Compound, Symmetry, System, Theory, Remark, Top optical phonon [cm⁻¹]
Ga2PSb, P-4m2, "biaxial ε_∥ = +1%, (001) plane", PET-OMAD-S (machine-learned potential), without LO-TO splitting, 315
SnC, P63mc, -, DFT (PBEsol), without LO-TO splitting, 646